formula & symmetry & case & method & lowest zone-centre optic mode frequency (negative when imaginary) [cm⁻¹] \\
\hline
MgZn$_2$Al$_3$ & Cmmm & at the lattice parameters of MgZn$_2$Ga$_3$ & HSE06 & 80.67 \\
KYRuH$_6$ & F-43m & - & HSE06 & 113.4 \\